Within evGW0@r2SCAN, Ca₃HfZrO₇ (No. 107) is found to have a calculated smallest valence-to-conduction band gap at the same k-point of 5.632 eV.
Ti₄TaAl₅ (No. 123) was studied in EAM (force field) (remark: doubtful: it relaxed to a cell whose proportions differ from the given one's by over 8%), where its lowest ω_opt(Γ) (< 0 if imaginary) equals 31.47 cm^-1.
YGe₂ (No. 139) was studied in DFT-PBEsol, where its ΔHf equals -0.5 eV per atom.
Zn₃Hg₃Se₅Te (No. 12) was studied in DFT-PBEsol, where its average DOS within approximately ±0.4 eV of the Fermi level equals 0.326 states/eV per atom.
Within r2SCAN+SOC, SrCa₃Pt₂Pd (No. 166) (R-3m order with 50% unlike pairs) (remark: doubtful: it includes the strain energy of another functional's geometry) is found to have a ΔHf of -0.8 eV per atom.
In₃Se₄ (No. 166) (at 1 GPa) was studied in rVV10, where its average DOS within approximately ±0.2 eV of the Fermi level equals 0.186 states/eV per atom.
Within HSE06+D3, PbRuO₃ (No. 11) (at 4 GPa) is found to have a maximum distance from Pb to its first-shell neighbors of 2.409 Å and a relative volume change of -4.270 %.
Hf₄PtGa (No. 97) was studied in DFT-PBEsol, where its average DOS within approximately ±0.2 eV of the Fermi level equals 0.983 states/eV per atom.